DFT results

Al2LaSc (space group Fm-3m), neutral Sc-on-La antisite defect (ScLa), 64-atom cell, from the pure elements; rev-vdW-DF2 (remark: doubtful: it includes the strain energy of another functional's geometry); defect formation enthalpy ΔHf: -0.19 eV
AgAl6Cu2Ni (space group Cm), neutral vacancy on the Al sublattice (VAl) (site 4 of 6), 30-atom cell, from the pure elements; vdW-DF2 (remark: doubtful: it includes the strain energy of another functional's geometry); defect formation enthalpy ΔHf: -0.21 eV
CuLa2Mg4Pt (space group Amm2), neutral vacancy on the La sublattice (VLa) (next to 10 Mg and 3 Pt), 32-atom cell, from the pure elements; LAK (remark: doubtful: it includes the strain energy of another functional's geometry); defect formation enthalpy ΔHf: 2.39 eV
Cs2H6Si (space group Fm-3m), neutral vacancy on the Si sublattice (VSi), 36-atom cell, from the pure elements; DFT (LDA) (remark: doubtful: it includes the strain energy of another functional's geometry); defect formation enthalpy ΔHf: 2.19 eV
Ge2SiSn (space group Pm), neutral vacancy on the Ge sublattice (VGe) (next to 2 Si and 2 Sn), 32-atom cell, from the pure elements; BEEF-vdW (remark: doubtful: it includes the strain energy of another functional's geometry); defect formation enthalpy ΔHf: 1.20 eV
AcHgIO6 (space group P312), neutral interstitial H atom (H_i), 27-atom cell, from the pure elements; DFT-HSE06 (remark: doubtful: it includes the strain energy of another functional's geometry); defect formation enthalpy ΔHf: 2.50 eV
CoZnZr2 (space group P4/mmm), neutral vacancy on the Co sublattice (VCo), 32-atom cell, from the pure elements; DFT-r2SCAN; defect formation enthalpy ΔHf: 1.72 eV
Y2Pt3ZnGa4 (space group P-4m2), neutral Y vacancy, 30-atom cell, from the pure elements; DFT-PBEsol; defect formation enthalpy ΔHf: 4.11 eV
Mo2CrPtN (space group P4/mmm), neutral N vacancy, 30-atom cell, from the pure elements; PET-OMat-S (machine-learned potential); defect formation enthalpy ΔHf: 1.22 eV
Ca4Ir (space group Pm-3m), neutral Ca vacancy (12-fold site), 40-atom cell, Ca-rich; DFT-PBEsol (remark: doubtful); defect formation enthalpy ΔHf: 0.49 eV
As2GaIn5P4 (space group P-4m2), neutral vacancy on the In sublattice (VIn) (next to 4 As), 24-atom cell, from the pure elements; DFT (LDA); defect formation enthalpy ΔHf: 3.27 eV
GeNi4SiSr2 (space group P-3m1), neutral vacancy on the Ni sublattice (VNi) (next to 3 Ge and 3 Ni), 32-atom cell, from the pure elements; DFT-r2SCAN; defect formation enthalpy ΔHf: 0.49 eV
B1 NSc, neutral vacancy on the Sc sublattice (VSc), 32-atom cell, Sc-rich; DFT-r2SCAN (remark: doubtful: a missing or small moment may come from starting with too little spin, or none); defect formation enthalpy ΔHf: 10.16 eV
Ga2Al2NP3 (space group R3m), neutral P vacancy (next to 1 Al and 3 Ga), 32-atom cell, from the pure elements; DFT (LDA) (remark: doubtful: it includes the strain energy of another functional's geometry); defect formation enthalpy ΔHf: 3.13 eV
Al3Ga3P5Sb (space group P3m1), neutral vacancy on the P sublattice (VP) (site 1 of 5), 36-atom cell, from the pure elements; PET-OMAD-S (machine-learned potential); defect formation enthalpy ΔHf: 3.49 eV
RhSbV (space group F-43m), neutral vacancy on the vanadium sublattice (v_V), 24-atom cell, from the pure elements; PET-OMat-S (machine-learned potential); defect formation enthalpy ΔHf: 0.33 eV
OZn (space group Pm-3n), neutral interstitial O (O_i), 24-atom cell, Zn-rich; DFT-HSE06 (remark: doubtful: it includes the strain energy of another functional's geometry); defect formation enthalpy ΔHf: 4.48 eV
B2BiHf3 (space group P63/mmc), neutral vacancy on the Bi sublattice (VBi), 36-atom cell, from the pure elements; DFT-PBEsol; defect formation enthalpy ΔHf: 2.17 eV
Cd5S2Te4Zn (space group P1), neutral interstitial O atom (O_i), 24-atom cell, from the pure elements; MACE-MPA-0+D3(BJ) (machine-learned potential); defect formation enthalpy ΔHf: -0.65 eV
TiSn2PtSe8 (space group P3m1), neutral O interstitial, 36-atom cell, from the pure elements; r2SCAN+rVV10; defect formation enthalpy ΔHf: -0.46 eV
B2AsP (space group P-4m2), neutral As-on-B antisite, 32-atom cell, from the pure elements; MACE-MPA-0 (machine-learned potential); defect formation enthalpy ΔHf: 2.64 eV
MgZnSe2 (space group Cm), neutral Se vacancy (site 5 of 8), 32-atom cell, from the pure elements; DFT-PBEsol; defect formation enthalpy ΔHf: 3.47 eV
Nb2SSe3 (space group P-6m2), neutral vacancy on the S sublattice (VS), 36-atom cell, from the pure elements; rVV10; defect formation enthalpy ΔHf: 2.24 eV
As2PtRb2 (space group C2/c), neutral interstitial Li atom (Li_i), 30-atom cell, from the pure elements; DFT-r2SCAN; defect formation enthalpy ΔHf: 0.20 eV